| Compound | Symmetry | Theory | Result |
|---|---|---|---|
| orthorhombic perovskite InBiO3 | Pna21 | r2SCANh | calculated smallest direct band-gap energy Eg,dir 4.33 eV; calculated band gap with SOC 3.78 eV; theoretical density 8.79 g/cm³ |
| GaSb3Se6 | P21/m | HSE06 hybrid DFT | calculated smallest direct band-gap energy Eg,dir 0.70 eV |